| Compound | Symmetry | System | Method | Remark | Result |
|---|---|---|---|---|---|
| W | Im-3m, cubic | - | LAK | not checked against measurements | G/A (ballistic) across (001) 0.781 ×10¹⁵ S/m²; G/A (ballistic) across (110) 0.698 ×10¹⁵ S/m²; G/A (ballistic) across (111) 0.736 ×10¹⁵ S/m²; orientation-averaged ballistic conductance per unit area 0.738 ×10¹⁵ S/m² |
| HfAg | P4/nmm | r2SCAN structure | r2SCAN + SOC | - | G/A (ballistic) across (001) 0.413 ×10¹⁵ S/m²; G/A (ballistic) across (100) 0.589 ×10¹⁵ S/m²; G/A (ballistic) across (110) 0.566 ×10¹⁵ S/m²; G/A (ballistic) across (101) 0.566 ×10¹⁵ S/m²; G/A (ballistic) across (111) 0.556 ×10¹⁵ S/m² |
| ScPtP | Pnma | r2SCAN structure, axes b < a < c | r2SCAN | its Fermi surface is small, so slight doping could change this greatly | G/A (ballistic) across (001) 0.0457 ×10¹⁵ S/m²; G/A (ballistic) across (100) 0.0440 ×10¹⁵ S/m²; G/A (ballistic) across (010) 0.0556 ×10¹⁵ S/m²; G/A (ballistic) across (110) 0.0534 ×10¹⁵ S/m²; G/A (ballistic) across (101) 0.0426 ×10¹⁵ S/m²; G/A (ballistic) across (011) 0.0538 ×10¹⁵ S/m² |
| Li2La2Si3 | Cmcm, orthorhombic | r2SCAN structure, axes a < c < b | r2SCAN | - | G/A (ballistic) across (111) 0.101 ×10¹⁵ S/m² |
| SrHgPb | P63mc, hexagonal | r2SCAN structure | PBEsol | - | G/A (ballistic) across (0001) 0.129 ×10¹⁵ S/m²; G/A (ballistic) across (10-10) 0.144 ×10¹⁵ S/m²; G/A (ballistic) across (11-20) 0.145 ×10¹⁵ S/m²; G/A (ballistic) across (10-11) 0.143 ×10¹⁵ S/m² |
| La3Pt4Zn4 | Immm | r2SCAN structure, axes a < b < c | r2SCAN | - | G/A (ballistic) across (111) 0.479 ×10¹⁵ S/m² |
| NbRhSi | Pnma, orthorhombic | r2SCAN structure, axes b < a < c | HSE06 | - | G/A (ballistic) across (001) 0.130 ×10¹⁵ S/m²; G/A (ballistic) across (100) 0.127 ×10¹⁵ S/m²; G/A (ballistic) across (010) 0.157 ×10¹⁵ S/m²; G/A (ballistic) across (110) 0.147 ×10¹⁵ S/m²; G/A (ballistic) across (101) 0.127 ×10¹⁵ S/m²; G/A (ballistic) across (011) 0.154 ×10¹⁵ S/m² |
| CaPtCd | Pnma, orthorhombic | r2SCAN structure, axes b < a < c | PBEsol | - | G/A (ballistic) across (001) 0.433 ×10¹⁵ S/m²; G/A (ballistic) across (100) 0.391 ×10¹⁵ S/m²; G/A (ballistic) across (010) 0.403 ×10¹⁵ S/m²; G/A (ballistic) across (110) 0.433 ×10¹⁵ S/m²; G/A (ballistic) across (101) 0.402 ×10¹⁵ S/m²; G/A (ballistic) across (011) 0.432 ×10¹⁵ S/m² |
| TaPt2 | Cmcm | r2SCAN structure, axes c < b < a | LAK | - | G/A (ballistic) across (001) 0.535 ×10¹⁵ S/m²; G/A (ballistic) across (100) 0.397 ×10¹⁵ S/m²; G/A (ballistic) across (010) 0.475 ×10¹⁵ S/m²; G/A (ballistic) across (110) 0.472 ×10¹⁵ S/m²; G/A (ballistic) across (101) 0.511 ×10¹⁵ S/m²; G/A (ballistic) across (011) 0.471 ×10¹⁵ S/m² |
| WCoB | Pnma | r2SCAN structure, axes b < a < c | r2SCAN + SOC | - | G/A (ballistic) across (001) 0.146 ×10¹⁵ S/m²; G/A (ballistic) across (100) 0.154 ×10¹⁵ S/m²; G/A (ballistic) across (010) 0.228 ×10¹⁵ S/m²; G/A (ballistic) across (110) 0.212 ×10¹⁵ S/m²; G/A (ballistic) across (101) 0.158 ×10¹⁵ S/m²; G/A (ballistic) across (011) 0.220 ×10¹⁵ S/m² |
| PdAl | P213 | - | TASK | not checked against measurements | G/A (ballistic) across (001) 0.407 ×10¹⁵ S/m²; G/A (ballistic) across (110) 0.397 ×10¹⁵ S/m²; G/A (ballistic) across (111) 0.411 ×10¹⁵ S/m²; orientation-averaged ballistic conductance per unit area 0.406 ×10¹⁵ S/m² |
| YRh5 | P6/mmm, hexagonal | - | r2SCAN + SOC | not checked against measurements; the lattice has imaginary phonons at 295 K in one or more functionals | G/A (ballistic) across (0001) 1.03 ×10¹⁵ S/m²; G/A (ballistic) across (10-10) 0.799 ×10¹⁵ S/m²; G/A (ballistic) across (11-20) 0.831 ×10¹⁵ S/m²; G/A (ballistic) across (10-11) 1.01 ×10¹⁵ S/m²; orientation-averaged ballistic conductance per unit area 0.942 ×10¹⁵ S/m² |
| Ca2Pd2Cd | Immm | r2SCAN structure, axes a < b < c | PBEsol | - | G/A (ballistic) across (111) 0.575 ×10¹⁵ S/m² |
| NbCoSi | Pnma | r2SCAN structure, axes b < a < c | PBEsol | - | G/A (ballistic) across (001) 0.157 ×10¹⁵ S/m²; G/A (ballistic) across (100) 0.136 ×10¹⁵ S/m²; G/A (ballistic) across (010) 0.186 ×10¹⁵ S/m²; G/A (ballistic) across (110) 0.173 ×10¹⁵ S/m²; G/A (ballistic) across (101) 0.146 ×10¹⁵ S/m²; G/A (ballistic) across (011) 0.183 ×10¹⁵ S/m² |
| CoPdP | P4/nmm, tetragonal | r2SCAN structure | r2SCAN + SOC | - | G/A (ballistic) across (001) 0.218 ×10¹⁵ S/m²; G/A (ballistic) across (100) 0.220 ×10¹⁵ S/m²; G/A (ballistic) across (110) 0.214 ×10¹⁵ S/m²; G/A (ballistic) across (101) 0.223 ×10¹⁵ S/m²; G/A (ballistic) across (111) 0.214 ×10¹⁵ S/m² |
| YNiC2 | Amm2, orthorhombic | r2SCAN structure, axes a < b < c | HSE06 | the lattice has imaginary phonons at 295 K in one or more functionals | G/A (ballistic) across (111) 0.417 ×10¹⁵ S/m² |